{"compound": "the gas-phase dissociative electron attachment e⁻ + CrOCl2 → CrCl2⁻ + O", "method": "r²SCAN-D4//ωB97X-D3(BJ)", "remark": "not checked against measurements", "thermochemical threshold at 0 K [eV]": 2.70}
{"compound": "the gas-phase dissociative electron attachment e⁻ + Si(nBu)F2 → SiF2⁻ + nBu", "method": "PBE0-D3(BJ)//ωB97X-D3(BJ)", "remark": "not checked against measurements", "thermochemical threshold at 0 K [eV]": 1.33}
{"compound": "reaction HfH2F2(g) + e⁻ → HfH2F⁻(g) + F(g)", "method": "r²SCAN-D4//ωB97X-D3(BJ)", "remark": "not checked against measurements", "thermochemical threshold at 0 K [eV]": 6.63}
{"compound": "gas-phase dissociative ionization e⁻ + Mo(NtBu)(OH)2 → Mo(NtBu)(OH)⁺ + OH + 2 e⁻", "method": "B2GP-PLYP-D3(BJ)//ωB97X-D3(BJ)", "remark": "not checked against measurements; a ground state's spin is unsure; spin-contaminated", "thermochemical threshold at 0 K [eV]": 11.36}
{"compound": "gas-phase dissociative electron attachment e⁻ + TeH(SiMe3) → Te(SiMe3)⁻ + H", "method": "B2GP-PLYP-D3(BJ)//ωB97X-D3(BJ)", "remark": "not checked against measurements", "thermochemical threshold at 0 K [eV]": 0.52}
{"compound": "electron-impact fragmentation of SnHBr3 gas into the cation SnHBr2⁺ and the atomic anion Br⁻", "method": "ωB97M-V//ωB97X-D3(BJ)", "remark": "not checked against measurements", "thermochemical threshold at 0 K [eV]": 7.81}
{"compound": "Br⁻ formation via the gas-phase ion-pair process WBr + e → Br⁻ + W⁺ + e", "method": "PBE0-D3(BJ)//ωB97X-D3(BJ)", "remark": "not checked against measurements; includes a large, rough spin-orbit shift", "thermochemical threshold at 0 K [eV]": 8.13}
{"compound": "electron-impact fragmentation of SiH2F gas into the cation SiHF⁺ and the atomic anion H⁻", "method": "CCSD(T)//ωB97X-D3(BJ)", "remark": "not checked against measurements", "thermochemical threshold at 0 K [eV]": 11.22}